* double perovskite Ba2MgWO6 [Fm-3m]: DFT (PBEsol) ΔH_f -2.9 eV/atom
* K₃NbSe₂Te₂ [Fmm2]: TM (remark: doubtful: it includes the strain energy of another functional's geometry) ΔH_f -1.0 eV/atom